{"formula": "Sn3Se3S", "sg": "Cmcm", "xc": "r2SCAN+rVV10", "mean atomic volume [Å³ per atom]": 26.5}